DFT results

Calculations on TiSiO4 (#187) (+3% uniaxial deformation along [1-100], cell otherwise fixed) with DFT (LDA) (remark: without LO-TO splitting) yield a highest-frequency Γ mode without LO–TO splitting of 1161 cm^-1.